luzonite Ga3AlAs4, substitutional Rh impurity at the Ga site, an ordered alloy by HSE06 (remark: unreliable, as a larger cell changes the relaxation energy greatly) => relaxation energy (electron capture at charge 0) 0.20 eV, mean phonon energy (electron capture at charge 0) 25 meV
2H-WS2, substitutional Ti impurity at the W site, net spin 1 μB at charge -1 and 0 μB at charge -2 by r2SCAN (remark: an unsure charge correction; such values missed their lab check) => relaxation energy (charge -1, from the geometry of charge -2) 0.01 eV, Huang Rhys factor (charge -1, from the geometry of charge -2) 0.62, effective phonon energy (charge -1, along the -1/-2 configuration coordinate) 21 meV, relaxation energy (charge -2, from the geometry of charge -1) 0.01 eV, Huang Rhys factor (charge -2, from the geometry of charge -1) 0.62, effective phonon energy (charge -2, along the -1/-2 configuration coordinate) 21 meV
rutile TiO2, substitutional Ru impurity at the Ti site, net spin 2 μB at charge +2 and 3 μB at charge +1 by HSE06 (remark: depends on the cell's size; such values missed their lab check) => relaxation energy (charge +2, from the geometry of charge +1) 0.73 eV, Huang Rhys factor (charge +2, from the geometry of charge +1) 20, effective phonon energy (charge +2, along the +2/+1 configuration coordinate) 28 meV, relaxation energy (charge +1, from the geometry of charge +2) 0.97 eV, Huang Rhys factor (charge +1, from the geometry of charge +2) 27, effective phonon energy (charge +1, along the +2/+1 configuration coordinate) 29 meV
InGaZnO4 (P2/m), interstitial O adjacent to interstitial O, with its cations ordered, net spin 1 μB at charge +1 and 0 μB at charge 0 by r2SCAN (remark: one charge is never the lowest (negative U); the pair isn't bound at some charges; one charge would lose its carrier to a band; from an extrapolated curve; such values missed their lab check) => relaxation energy (charge +1, from the geometry of charge 0) 0.68 eV
alpha-quartz SiO2 (P3221), substitutional S impurity at the O site adjacent to H at an interstitial site, net spin 0 μB at charge +1 and 1 μB at charge 0, in a metastable form at charge 0 by r2SCAN (remark: one charge is never the lowest (negative U); such values missed their lab check) => relaxation energy (charge +1, from the geometry of charge 0) 4.07 eV
zinc-blende SiGe (F-43m), Ag on Si's site, an ordered alloy, net spin 1 μB at charge 0 and 2 μB at charge -1 by HISS (remark: the spin is unsure; such values missed their lab check) => relaxation energy (charge 0, from the geometry of charge -1) 0.10 eV, Huang Rhys factor (charge 0, from the geometry of charge -1) 6.6, effective phonon energy (charge 0, along the 0/-1 configuration coordinate) 16 meV, relaxation energy (charge -1, from the geometry of charge 0) 0.12 eV, Huang Rhys factor (charge -1, from the geometry of charge 0) 7.3, effective phonon energy (charge -1, along the 0/-1 configuration coordinate) 17 meV
rutile GeO2, substitutional Au impurity at the Ge site, net spin 0 μB at charge +1 and 1 μB at charge 0, in a metastable form at charge 0 by r2SCAN (remark: such values missed their lab check) => relaxation energy (charge +1, from the geometry of charge 0) 0.99 eV, Huang Rhys factor (charge +1, from the geometry of charge 0) 15, effective phonon energy (charge +1, along the +1/0 configuration coordinate) 60 meV, relaxation energy (charge 0, from the geometry of charge +1) 0.99 eV, Huang Rhys factor (charge 0, from the geometry of charge +1) 15, effective phonon energy (charge 0, along the +1/0 configuration coordinate) 57 meV
bixbyite In2O3, substitutional Sn impurity at the In site adjacent to an O vacancy, on the In site with 6 O neighbours at a mean 2.19 Å, net spin 0 μB at charge +3 and 1 μB at charge +2 by r2SCAN (remark: one charge is never the lowest (negative U); the pair isn't bound at some charges; such values missed their lab check) => relaxation energy (charge +3, from the geometry of charge +2) 0.48 eV, Huang Rhys factor (charge +3, from the geometry of charge +2) 13, effective phonon energy (charge +3, along the +3/+2 configuration coordinate) 25 meV, effective phonon energy (charge +2, along the +3/+2 configuration coordinate) 16 meV
HfSiO4 (I41/amd), substitutional N impurity at the O site, net spin 0 μB at charge +1 and 1 μB at charge 0 by HISS (remark: one charge is never the lowest (negative U); the same atoms are lower as another defect; the spin is unsure; a lower electronic state was found; such values missed their lab check) => relaxation energy (charge +1, from the geometry of charge 0) 2.43 eV, relaxation energy (charge 0, from the geometry of charge +1) 5.49 eV
Ge4Se3S (P-1), substitutional Pd impurity at the Ge site, an ordered alloy, on the 2i site with 1 S + 2 Se neighbours at a mean 2.53 Å by HSE06 (remark: unreliable, as a larger cell changes the relaxation energy greatly) => relaxation energy (hole capture at charge -2) 0.30 eV
4H-SiC (P63mc), substitutional Sc impurity at the Si site adjacent to interstitial C, on the quasi-cubic site of Si, net spin 0 μB at charge -1 and 1 μB at charge -2 by HISS (remark: such values missed their lab check) => relaxation energy (charge -1, from the geometry of charge -2) 0.54 eV, Huang Rhys factor (charge -1, from the geometry of charge -2) 8.8, effective phonon energy (charge -1, along the -1/-2 configuration coordinate) 56 meV, relaxation energy (charge -2, from the geometry of charge -1) 0.51 eV, Huang Rhys factor (charge -2, from the geometry of charge -1) 8.7, effective phonon energy (charge -2, along the -1/-2 configuration coordinate) 53 meV
hexagonal La2O3, substitutional Bi impurity at the La site, net spin 0 μB at charge 0 and 1 μB at charge -1, in a metastable form at charge 0 by DD-r2SCAN (remark: one charge is never the lowest (negative U); from an extrapolated curve; such values missed their lab check) => relaxation energy (charge -1, from the geometry of charge 0) 1.65 eV, Huang Rhys factor (charge -1, from the geometry of charge 0) 66
HfO2 (Pca21), W on Hf's site, net spin 3 μB at charge -1 and 2 μB at charge -2 by r2SCAN (remark: one charge is never the lowest (negative U); such values missed their lab check) => relaxation energy (charge -1, from the geometry of charge -2) 1.43 eV, Huang Rhys factor (charge -1, from the geometry of charge -2) 60, effective phonon energy (charge -1, along the -1/-2 configuration coordinate) 20 meV, effective phonon energy (charge -2, along the -1/-2 configuration coordinate) 21 meV, emission width at 0 K (hole capture at charge -2) 0.49 eV
monoclinic ZrO2 (P21/c), substitutional Y impurity at the Zr site, net spin 1 μB at charge 0 and 0 μB at charge -1 by HSE06 (remark: the same atoms are lower as another defect; from an extrapolated curve; such values missed their lab check) => relaxation energy (charge 0, from the geometry of charge -1) 1.02 eV, Huang Rhys factor (charge 0, from the geometry of charge -1) 27
alpha-Al2O3, substitutional Mg impurity at the Al site adjacent to H at an interstitial site, net spin 1 μB at charge -1 and 0 μB at charge -2, in a metastable form at charge -1 by r2SCAN (remark: one charge is never the lowest (negative U); the pair isn't bound at some charges; such values missed their lab check) => relaxation energy (charge -1, from the geometry of charge -2) 2.41 eV, Huang Rhys factor (charge -1, from the geometry of charge -2) 42, effective phonon energy (charge -1, along the -1/-2 configuration coordinate) 53 meV, relaxation energy (charge -2, from the geometry of charge -1) 2.40 eV, Huang Rhys factor (charge -2, from the geometry of charge -1) 41, effective phonon energy (charge -2, along the -1/-2 configuration coordinate) 54 meV
rutile SnO2 (P42/mnm), N on O's site, net spin 2 μB at charge +3 and 1 μB at charge +2 by HSE06 (remark: it has rearranged away from the named sites; one charge is never the lowest (negative U); such values missed their lab check) => relaxation energy (charge +3, from the geometry of charge +2) 1.41 eV, Huang Rhys factor (charge +3, from the geometry of charge +2) 41, effective phonon energy (charge +3, along the +3/+2 configuration coordinate) 30 meV, relaxation energy (charge +2, from the geometry of charge +3) 1.60 eV, Huang Rhys factor (charge +2, from the geometry of charge +3) 44, effective phonon energy (charge +2, along the +3/+2 configuration coordinate) 33 meV
wurtzite AlN (P63mc), Be on Al's site next to a vacancy of N, net spin 0 μB at charge 0 and 1 μB at charge -1 by DD-r2SCAN (remark: such values missed their lab check) => relaxation energy (charge 0, from the geometry of charge -1) 0.88 eV, Huang Rhys factor (charge 0, from the geometry of charge -1) 16, effective phonon energy (charge 0, along the 0/-1 configuration coordinate) 48 meV, relaxation energy (charge -1, from the geometry of charge 0) 0.86 eV, Huang Rhys factor (charge -1, from the geometry of charge 0) 15, effective phonon energy (charge -1, along the 0/-1 configuration coordinate) 50 meV
BN (F-43m), substitutional Ni impurity at the B site, net spin 2 μB at charge -1 and 1 μB at charge -2 by r2SCAN (remark: such values missed their lab check) => relaxation energy (charge -1, from the geometry of charge -2) 0.44 eV, Huang Rhys factor (charge -1, from the geometry of charge -2) 5.1, effective phonon energy (charge -1, along the -1/-2 configuration coordinate) 70 meV, relaxation energy (charge -2, from the geometry of charge -1) 0.42 eV, Huang Rhys factor (charge -2, from the geometry of charge -1) 4.9, effective phonon energy (charge -2, along the -1/-2 configuration coordinate) 67 meV
AlSb (F-43m), W on Al's site by DD-RSH-CAM (remark: unreliable, as a larger cell changes the relaxation energy greatly) => relaxation energy (electron capture at charge +1) 0.16 eV
ZrSiO4 (I41/amd), vacancy of Si, net spin 0 μB at charge -2 and 1 μB at charge -3, in a metastable form at charge -2 by HSE06 (remark: one charge is never the lowest (negative U); a lower electronic state was found; such values missed their lab check) => relaxation energy (charge -2, from the geometry of charge -3) 2.34 eV, relaxation energy (charge -3, from the geometry of charge -2) 4.67 eV
cubic diamond (C), S on a lattice site, net spin 0 μB at charge 0 and 1 μB at charge -1 by DD-r2SCAN (remark: a lower electronic state was found; such values missed their lab check) => relaxation energy (charge 0, from the geometry of charge -1) 0.24 eV, Huang Rhys factor (charge 0, from the geometry of charge -1) 3.3, effective phonon energy (charge 0, along the 0/-1 configuration coordinate) 73 meV, relaxation energy (charge -1, from the geometry of charge 0) 0.22 eV, Huang Rhys factor (charge -1, from the geometry of charge 0) 3.1, effective phonon energy (charge -1, along the 0/-1 configuration coordinate) 70 meV
wurtzite GaN, substitutional Zn impurity at the Ga site adjacent to a N vacancy, net spin 0 μB at charge +2 and 1 μB at charge +1 by HSE06 (remark: one charge is never the lowest (negative U); such values missed their lab check) => relaxation energy (charge +2, from the geometry of charge +1) 0.89 eV, Huang Rhys factor (charge +2, from the geometry of charge +1) 39, effective phonon energy (charge +2, along the +2/+1 configuration coordinate) 20 meV, relaxation energy (charge +1, from the geometry of charge +2) 0.98 eV, Huang Rhys factor (charge +1, from the geometry of charge +2) 40, effective phonon energy (charge +1, along the +2/+1 configuration coordinate) 22 meV
zinc-blende GaP (F-43m), substitutional Cl impurity at the P site, net spin 0 μB at charge +2 and 1 μB at charge +1 by DD-r2SCAN (remark: one charge is never the lowest (negative U); such values missed their lab check) => relaxation energy (charge +2, from the geometry of charge +1) 0.06 eV, Huang Rhys factor (charge +2, from the geometry of charge +1) 1.9, effective phonon energy (charge +2, along the +2/+1 configuration coordinate) 23 meV, relaxation energy (charge +1, from the geometry of charge +2) 0.05 eV, Huang Rhys factor (charge +1, from the geometry of charge +2) 1.8, effective phonon energy (charge +1, along the +2/+1 configuration coordinate) 23 meV
rhombohedral perovskite LaAlO3, substitutional Mn impurity at the Al site, net spin 3 μB at charge +1 and 4 μB at charge 0 by HSE06 (remark: such values missed their lab check) => relaxation energy (charge +1, from the geometry of charge 0) 1.33 eV, Huang Rhys factor (charge +1, from the geometry of charge 0) 36, effective phonon energy (charge +1, along the +1/0 configuration coordinate) 32 meV, relaxation energy (charge 0, from the geometry of charge +1) 1.45 eV, Huang Rhys factor (charge 0, from the geometry of charge +1) 40, effective phonon energy (charge 0, along the +1/0 configuration coordinate) 32 meV
wurtzite ZnO (P63mc), substitutional In impurity at the Zn site adjacent to a Zn vacancy, net spin 1 μB at charge 0 and 0 μB at charge -1 by r2SCAN (remark: such values missed their lab check) => relaxation energy (charge 0, from the geometry of charge -1) 0.26 eV, Huang Rhys factor (charge 0, from the geometry of charge -1) 5.6, effective phonon energy (charge 0, along the 0/-1 configuration coordinate) 21 meV, relaxation energy (charge -1, from the geometry of charge 0) 0.29 eV, Huang Rhys factor (charge -1, from the geometry of charge 0) 6.2, effective phonon energy (charge -1, along the 0/-1 configuration coordinate) 24 meV
CuAu-I ordered InGaAs2 (P-4m2), substitutional Ag impurity at the Ga site, net spin 0 μB at charge 0 and 1 μB at charge -1 by HSE06 (remark: the spin is unsure; such values missed their lab check) => relaxation energy (charge 0, from the geometry of charge -1) 0.05 eV, Huang Rhys factor (charge 0, from the geometry of charge -1) 3.4, effective phonon energy (charge 0, along the 0/-1 configuration coordinate) 11 meV, relaxation energy (charge -1, from the geometry of charge 0) 0.05 eV, Huang Rhys factor (charge -1, from the geometry of charge 0) 3.6, effective phonon energy (charge -1, along the 0/-1 configuration coordinate) 12 meV
HfZrO4 (Pc), Sc on Hf's site next to a vacancy of O, on the O site with 2 Hf + 2 Zr neighbours at a mean 2.19 Å, net spin 0 μB at charge -1 and 1 μB at charge -2 by HISS (remark: the pair isn't bound at some charges; from an extrapolated curve; such values missed their lab check) => relaxation energy (charge -2, from the geometry of charge -1) 0.78 eV, Huang Rhys factor (charge -2, from the geometry of charge -1) 18
diamond-cubic Ge (Fd-3m), As on Ge's site next to P on Ge's site, net spin 1 μB at charge +1 and 0 μB at charge 0, in a metastable form at charge 0 by HISS (remark: the pair isn't bound at some charges; such values missed their lab check) => relaxation energy (charge +1, from the geometry of charge 0) 0.20 eV, Huang Rhys factor (charge +1, from the geometry of charge 0) 12, effective phonon energy (charge +1, along the +1/0 configuration coordinate) 17 meV, relaxation energy (charge 0, from the geometry of charge +1) 0.18 eV, Huang Rhys factor (charge 0, from the geometry of charge +1) 12, effective phonon energy (charge 0, along the +1/0 configuration coordinate) 16 meV
zinc-blende ZnSe (F-43m), Se vacancy, net spin 0 μB at charge +2 and 1 μB at charge +1 by HSE06 (remark: one charge is never the lowest (negative U); from an extrapolated curve; such values missed their lab check) => relaxation energy (charge +1, from the geometry of charge +2) 0.76 eV
fluorite CaF2, substitutional La impurity at the Ca site, net spin 1 μB at charge 0 and 0 μB at charge -1, in a metastable form at charge -1 by HSE06 (remark: such values missed their lab check) => relaxation energy (charge 0, from the geometry of charge -1) 1.36 eV, Huang Rhys factor (charge 0, from the geometry of charge -1) 32, effective phonon energy (charge 0, along the 0/-1 configuration coordinate) 36 meV, effective phonon energy (charge -1, along the 0/-1 configuration coordinate) 36 meV, emission width at 0 K (hole capture at charge -1) 0.60 eV
β-Si3N4 (P63/m), substitutional Ti impurity at the Si site adjacent to H at an interstitial site, net spin 1 μB at charge 0 and 0 μB at charge -1, in a metastable form at charge 0 by r2SCAN (remark: a lower electronic state was found; such values missed their lab check) => relaxation energy (charge -1, from the geometry of charge 0) 4.01 eV
B1 MgO, substitutional Sn impurity at the Mg site, net spin 1 μB at charge +1 and 0 μB at charge 0 by HSE06 (remark: one charge is never the lowest (negative U); such values missed their lab check) => relaxation energy (charge +1, from the geometry of charge 0) 1.35 eV, Huang Rhys factor (charge +1, from the geometry of charge 0) 18, effective phonon energy (charge +1, along the +1/0 configuration coordinate) 72 meV, relaxation energy (charge 0, from the geometry of charge +1) 1.36 eV, Huang Rhys factor (charge 0, from the geometry of charge +1) 17, effective phonon energy (charge 0, along the +1/0 configuration coordinate) 74 meV